Computed values

aqueous equilibrium C4H4O5²⁻ ⇌ C4H3O5³⁻ + H⁺, ligand, in any protonation state: L-malate
functional: ωB97M-V/SMD//B3LYP-D4 with no outer waters and a literature proton hydration energy
remark: this method missed its lab check; the method's mean absolute error on like measurements is 3.0 log units
acidity constant pK_a at 25 °C: 26.8
ΔG°_rxn(25 °C): 153.2 kJ/mol

GaN (space group P63mc), Mn on Ga's site at the threading edge (a-type) dislocation, Burgers vector 1/3⟨11-20⟩, line along [0001], glide plane (1-100), core structure: 5/7 ring, one defect per 10.4 Å of line
functional: DFT (r2SCAN)
d_NN(Mn) at the dislocation core, q = +1: 1.85 Å
Löwdin charge on Mn at the dislocation core in charge state +1: 1.15 e
Hirshfeld-projected atomic moment of manganese at the dislocation core for defect charge +1: 2.84 Bohr magnetons
distance from the dislocation core center to the most stable site, q = +1: 1.3 Å
ΔV/V (Voronoi) of its most favorable site in the clean core (q = +1): 12.8 %

dissociation of adsorbed AlH2Cl into adsorbed AlHCl and an adsorbed H atom on Al-terminated γ-TiAl(110)
functional: harmonic transition-state theory on RPBE//rev-vdW-DF2
remark: a bond is so stretched that an adsorbate may be little more than its pieces
log10 k_f(200 °C) in s⁻¹: 11.6
log10 k_f(300 °C) in s⁻¹: 11.8
log10 k_f(400 °C) in s⁻¹: 11.9

non-crystalline Ga-Zn oxide of metal composition Ga:Zn = 5:1, O atom (bonded to 2 Ga and 1 Zn at 1.83 to 2.04 Å), defect-free, quenched sample 2
functional: LAK on r²SCAN geometries
remark: such values missed their lab check; a learned potential made the glass; the sign means little, as η is near 1
¹⁷O quadrupole coupling constant (C_Q): -4.73 MHz

In-doped 4H-SiC (P6₃mc, 3.0×10²¹ cm⁻³, 6.25% of C sites substituted), periodic array of neutral dopants, site beside 4 Si (hexagonal), at the undoped r2SCAN lattice, site symmetry 3m, no spin-orbit coupling
functional: LAK on r²SCAN geometries
remark: not checked against measurements; another form is close in energy, and other methods may prefer it
VBM shift upon doping, with host-core alignment: -0.297 eV
unfolded weight at the valence band edge E_v: 71 %
In character of the VBM: 0.3 %
energy of the minority-spin valence band edge relative to the majority-spin edge: 0.003 eV

Si44O66 model of amorphous SiOₓ with x = 1.5, reaction Si-Si + H2O → Si-OH + H-Si of one molecule with one Si-Si bond, at one 2.31 Å bond picked as typical, with the attacked Si bonded to 1 O and 3 Si, and the leaving Si to 3 O and 1 Si at angles of 105°, 111° and 116° to the bond
functional: rev-vdW-DF2 on r²SCAN+rVV10 geometries
remark: not checked against measurements; the glass is a bond-switching model
pre-reaction complex (PRC) formation energy from the free gas molecule and the empty glass host: -0.53 eV

the gas-phase reaction MoCp2H2 + H2 → MoCpH3 + CpH
functional: r²SCAN-D4//PBE0-D3(BJ)
remark: not checked against measurements; the saddle lies below the separated products; the products need a change of spin; oxidative addition wasn't searched
H_TS − ΣH(separated reactants) at 298 K, one step: 202.6 kJ/mol

fragmentation of Si(CH3)2(OC(CH3)(CHC(CH3)(O))) adsorbed on Mo(110) into the surface species Si(CH3)2 and 2,4-pentanedionate, acac: acetylacetonate
functional: optB88-vdW//rev-vdW-DF2
remark: the same calculation in rev-vdW-DF2 missed its lab check
activation energy from the adsorbed reactant: 0.10 eV

titanium disilicide (space group #70), with a the shortest axis and c the longest
functional: PBEsol on rescaled r²SCAN geometries
remark: not checked against measurements
bulk ballistic conductance per unit area along [001] at 300 K: 0.539 ×10¹⁵ S/m²

low-density amorphous structure of InGaZnO4 at 4.75 grams per cubic centimetre, In atom (bonded to 5 O at 2.01 to 2.27 Å), defect-free, quenched sample 4
functional: r²SCAN with semicore states
remark: such values missed their lab check, which had only other elements; a learned potential made the glass
QCC C_Q for In-115: -201 MHz

layer of SiO2 on top of Si3N4, Si atom (bonded to 4 N at 1.69 to 2.03 Å; 2.9 Å from the defect's centre; 5.2 Å into the amorphous Si3N4 from the interface) at an N vacancy (charge +1; 5.8 Å into the amorphous Si3N4 from the interface) in a stack
functional: hybrid DFT (HSE06)
remark: one small model of the interface; atoms move off their sites
IAO partial charge on Si in the ground state: 1.46 e

amorphous SiO2 with one OH group to six Si (modelled as Si36O75H6), one HF molecule, at one cell's lowest site, centred 2.06 Å from the nearest atom of the undisturbed glass, closest contact H to O 1.59 Å
functional: r²SCAN on r²SCAN+rVV10 geometries
remark: not checked against measurements; the glass is a bond-switching model
energy of solution from the gas phase (negative if energetically favourable): -0.59 eV

bulk InF3 (space group R-3c), etch reaction InF3(s) + HCOOH(g) → InF2(HCOO)(g) + HF(g)
functional: HSE06-D3(BJ)//r²SCAN+rVV10
remark: only r2SCAN+rVV10 has a lab check's verdict
ΔE_overall per atom removed: 2.73 eV

C–H bond scission in C5H6* to give C5H5* and H* on Ir(111)
functional: optB88-vdW//rev-vdW-DF2
remark: not checked against measurements
reaction energy relative to isolated adsorbed species, without coadsorbate interactions: -0.29 eV

an O vacancy near the interface of HfO2/SiO2 on Si(001), 4.5 Å into the amorphous HfO2 from interface 2, the first interface of SiO2 with HfO2, at a site bonded to 3 Hf
functional: TASK
remark: one site in one model; one charge is only metastable; the glass itself may hold the carrier; not converged with the cell's size; a lower structure may be missing; the same calculation in HSE06 missed its lab check
E_t − E_v (+2/0), Si: 1.10 eV

adsorbate-free Au(111) surface, ordered monolayer of the thiol C18H38S (R-SH → RS* + ½ H2, R = octadecyl), 3.92 molecules per nm², 2 per cell
functional: rev-vdW-DF2
remark: this kind of calculation missed its lab check; without the metal adatoms that real thiolates bind; such tilts were far too large; without the herringbone reconstruction
average tail tilt angle from the surface normal: 48 degrees

I2 adsorbed on the hydroxylated (0001) surface of α-Al2O3, with 15.3 bridging OH groups per nm², coverage 0.73 per nm², intact
functional: r²SCAN+rVV10
E_def,surf: 0.11 eV
energy cost of distorting the adsorbate from its free geometry to its adsorbed geometry: 0.03 eV
interaction energy of adsorbate and substrate frozen in their adsorbed geometries: -0.95 eV
adsorption energy contribution from nonlocal vdW correlation: -0.22 eV
adsorption-induced change in zero-point energy: 0.01 eV
harmonic wavenumber of the highest-frequency adsorbate mode: 192 cm⁻¹

silicon (space group #227), H interstitial at the interstitial-type Frank partial dislocation, Burgers vector 1/3⟨111⟩, line along ⟨110⟩, fault plane (111), core structure: 5/7 ring, with every atom fourfold, one defect per 15.4 Å of line
functional: DFT (r2SCAN)
d_NN(H) at the dislocation core, q = 0: 1.72 Å
Löwdin charge on H at the dislocation core in charge state 0: -0.08 e
Hirshfeld-projected atomic moment of hydrogen at the dislocation core for defect charge 0: 0.03 Bohr magnetons
distance from the dislocation core center to the most stable site, q = 0: 2.9 Å
ΔV/V (Voronoi) of its most favorable site in the clean core (q = 0): 5.5 %

4H-SiC (space group P63mc), B on Si's site next to F on C's site, 4H polytype, charge 0, on the C site with 4 Si at 1.89 Å and the Si site with 4 C at 1.89 to 1.90 Å, atom: B with 3 C at 1.64 to 1.66 Å, part of the defect
functional: PBEsol ΔSCF on r²SCAN geometries
remark: such values missed their lab check, which had only other elements
B 1s binding energy minus that of boron substituting for silicon in charge state -1: 0.82 eV

LuRh3B2 (space group #191), r2SCAN structure
functional: LAK
Sharvin conductance per unit area through the (0001) plane: 0.979 ×10¹⁵ S/m²
Sharvin conductance per unit area through the (10-10) plane: 0.320 ×10¹⁵ S/m²
Sharvin conductance per unit area through the (11-20) plane: 0.325 ×10¹⁵ S/m²
Sharvin conductance per unit area through the (10-11) plane: 0.835 ×10¹⁵ S/m²

single V atom on free-standing monolayer 1H-WSe2 with a single W vacancy
functional: r²SCAN+rVV10
remark: not checked against measurements; leaving the opening costs more
penetration barrier through the sheet from the most stable site: 5.96 eV

Ru(0001) (clean surface), tetrakis(ethylmethylamido)hafnium adsorbed on a full inhibitor layer of (dimethylamino)trimethylsilane (bound by SiMe3(NMe2) → SiC5H14N* + ½ H2; 1.9 per nm²), 1.57 nm² cell, gas at 10 Pa
functional: transition-state theory on rev-vdW-DF2//r²SCAN+rVV10
remark: not checked against measurements; with estimated vibrations
log10 of the equilibrium fractional coverage by the intact molecule at 250 °C, ignoring reactions: -11.6

oxygen vacancy near the a-Al2O3/a-In3GaZn2O8 interface, 2.6 Å into the amorphous In3GaZn2O8 from interface 1, at a site bonded to 3 In + 1 Zn
functional: DFT (r2SCAN)
remark: one site in one model; one charge is only metastable; the glass itself may hold the carrier; the defect moves or rebonds away from this site; a lower structure may be missing; the same calculation in HSE06 missed its lab check
E(+2/0) − E_V, with E_V of amorphous In3GaZn2O8: 1.19 eV

HfCl4 adsorbed on Ge(100)-(2×1), with one Cl on each dimer atom, coverage 0.78 per nm², intact
functional: r²SCAN+rVV10
shortest bond from adsorbate Hf to surface Cl: 2.96 Å
largest Hf-Cl bond length change, adsorbed minus free molecule: 0.114 Å